{"compound": "trigonal Cu₄In₃GaO₈", "space_group": "P3̄m1", "system": "+0.75% (0001) biaxial strain", "method": "PBEsol", "lattice strain Δd/d_0 of the (0001) planes [%]": -0.447}
{"compound": "hexagonal TiNbAlC", "space_group": "P6̄m2", "system": "-0.5% (0001) biaxial strain", "method": "PBEsol", "lattice strain Δd/d_0 of the (0001) planes [%]": 0.323}
{"compound": "trigonal ZnSiN₂", "space_group": "P3m1", "system": "-1.2% (0001) biaxial strain", "method": "PBE", "lattice strain Δd/d_0 of the (0001) planes [%]": 0.505}
{"compound": "hexagonal ZrNbN₂", "space_group": "P6̄m2", "system": "+1% (0001) biaxial strain", "method": "PBEsol", "lattice strain Δd/d_0 of the (0001) planes [%]": -0.559}
{"compound": "trigonal Te", "space_group": "P3₁21", "system": "-1.5% (0001) biaxial strain", "method": "PBE+D3(BJ)", "lattice strain Δd/d_0 of the (0001) planes [%]": 1.188}
{"compound": "trigonal CdZnO₂", "space_group": "P3m1", "system": "+2.4% (0001) biaxial strain", "method": "PBEsol", "lattice strain Δd/d_0 of the (0001) planes [%]": -2.528}
{"compound": "delta′-NbN", "space_group": "P6₃/mmc", "system": "-0.8% (0001) biaxial strain", "method": "PBE", "lattice strain Δd/d_0 of the (0001) planes [%]": 0.402}
{"compound": "trigonal Ge₄S₇Se", "space_group": "P3m1", "system": "+3% (0001) biaxial strain", "method": "PBE+D3(BJ)", "lattice strain Δd/d_0 of the (0001) planes [%]": -3.042}
{"compound": "hexagonal HfSiC₂", "space_group": "P6₃mc", "system": "-0.75% (0001) biaxial strain", "method": "PBEsol", "lattice strain Δd/d_0 of the (0001) planes [%]": 0.692}
{"compound": "Be", "space_group": "P63/mmc", "system": "-0.8% biaxial strain in the (0001) plane", "method": "PBEsol", "lattice strain Δd/d_0 of the (0001) planes [%]": 0.003}
{"compound": "trigonal AlSbO₄", "space_group": "P3₁21", "system": "-1.5% (0001) biaxial strain", "method": "PBE", "lattice strain Δd/d_0 of the (0001) planes [%]": 0.590}
{"compound": "rhombohedral Ge₂Bi₂Te₅", "space_group": "R3m", "system": "+2.25% (0001) biaxial strain", "method": "rev-vdW-DF2", "lattice strain Δd/d_0 of the (0001) planes [%]": -1.875}
{"compound": "rhombohedral MgCdTe₂", "space_group": "R3m", "system": "-3% (0001) biaxial strain", "method": "PBEsol", "lattice strain Δd/d_0 of the (0001) planes [%]": 2.662}
{"compound": "rhombohedral Sn₄S₇Se", "space_group": "R3m", "system": "+1.2% (0001) biaxial strain", "method": "PBEsol", "lattice strain Δd/d_0 of the (0001) planes [%]": -0.526}
{"compound": "calcite-type GaBO₃", "system": "+3% (0001) biaxial strain", "method": "PBEsol", "lattice strain Δd/d_0 of the (0001) planes [%]": -2.226}
{"compound": "MgGeO3", "space_group": "R32", "system": "+1.2% biaxial strain in the (0001) plane", "method": "PBEsol", "lattice strain Δd/d_0 of the (0001) planes [%]": -0.674}
{"compound": "hexagonal ZnS", "space_group": "P6₃mc", "system": "-0.8% (0001) biaxial strain", "method": "r2SCAN", "lattice strain Δd/d_0 of the (0001) planes [%]": 0.486}
{"compound": "α-Ta₂C", "system": "-0.5% (0001) biaxial strain", "method": "PBEsol", "lattice strain Δd/d_0 of the (0001) planes [%]": 0.293}
{"compound": "GeBi2Sb2Te7", "space_group": "P-3m1", "system": "+1% biaxial strain in the (0001) plane", "method": "rev-vdW-DF2", "lattice strain Δd/d_0 of the (0001) planes [%]": -1.122}
{"compound": "GaAl2As3", "space_group": "P3m1", "system": "+1.2% biaxial strain in the (0001) plane", "method": "PBEsol", "lattice strain Δd/d_0 of the (0001) planes [%]": -0.624}
{"compound": "trigonal NbMoSe₃Te", "space_group": "P3m1", "system": "-1.6% (0001) biaxial strain", "method": "PBE+D3(BJ)", "lattice strain Δd/d_0 of the (0001) planes [%]": 0.760}
{"compound": "rhombohedral RuFe₃Si₄", "space_group": "R3", "system": "+1% (0001) biaxial strain", "method": "PBEsol", "lattice strain Δd/d_0 of the (0001) planes [%]": -0.603}
{"compound": "rhombohedral ScInGa₂O₆", "space_group": "R3", "system": "+0.8% (0001) biaxial strain", "method": "PBE", "lattice strain Δd/d_0 of the (0001) planes [%]": -0.677}
{"compound": "trigonal Mo₂Se₃Te", "space_group": "P3m1", "system": "-0.5% (0001) biaxial strain", "method": "PBE+D3(BJ)", "lattice strain Δd/d_0 of the (0001) planes [%]": 0.208}